Relaxed structures from a DFT study of the gas-phase protolysis WO(OH)2Cl2 + H2O → WO(OH)3Cl + HCl

They can include metastable forms and fragments. Learned potentials proposed many of the starting structures.

A free molecule (1 Cl, 3 H, 4 O and 1 W atoms, singlet), relaxed in ωB97X-D3(BJ):
9
pbc="F F F"
W -0.174 0.212 0.251
Cl -1.708 -1.216 -0.877
O -0.169 1.094 -1.423
H -0.76 0.831 -2.137
O 1.48 0.967 0.673
H 2.335 0.756 0.28
O 0.347 -1.42 1.056
H -0.13 -2.24 0.892
O -1.222 1.016 1.285

The reactants' complex (2 Cl, 4 H, 4 O and 1 W atoms, singlet), relaxed in ωB97X-D3(BJ):
11
pbc="F F F"
W 0.686 0 0.506
Cl 1.519 -1.067 -1.43
Cl 0.144 -2.168 1.203
O 0.518 1.52 -0.627
H 1.26 1.771 -1.19
O -0.545 0.698 1.723
H -1.494 0.607 1.566
O 2.128 0.267 1.305
O -1.425 -0.378 -0.669
H -1.316 0.076 -1.518
H -1.476 -1.325 -0.869
